First-principles data

Calculations on Si-N bond breaking by aqueous NH4⁺/HF2⁻ etchant in the Si nitride model cluster Si(OH)3-NHSiH3 (microsolvated by 3 additional H2O, c(preassociated etchant) = 1 mol/L, associative path) with ωB97M-V/SMD//B3LYP-D4 (remark: this method missed its lab check; ωB97M-V's Si-N barriers are far below those from measured etch rates) yield a Gibbs free energy barrier at 25 °C (largest rise from the reactants or any preceding minimum) of 47.5 kJ/mol and a decadic logarithm of the Eyring–Polanyi rate per bond in s⁻¹ at 25 °C with the pre-formed etchant complex at 1 mol dm⁻³ of 4.5.